DFT results

copper dialuminide in I4/mcm, freestanding (100) thin film (t = 0.8 nm), 8 atomic layers, both faces Al-terminated and cut 1.09 Å above the next Al layer, with 3.5 H atoms/nm² adsorbed in an ordered layer on the top face; RPBE on rescaled r²SCAN geometries (remark: not checked against measurements); adsorption energy per H atom (against ½ H2, negative if bound, without zero-point energy) 0.08 eV